{"formula": "Ge substituting for Al at the Σ3 (111)[1-10] symmetric tilt grain boundary in CsCl-type NiAl", "case": "one solute atom per 0.57 nm²", "xc": "RPBE", "remark": "not checked against measurements", "lowest segregation energy, referenced to a substitutional site in bulk NiAl (negative values favour segregation) [eV]": -0.31}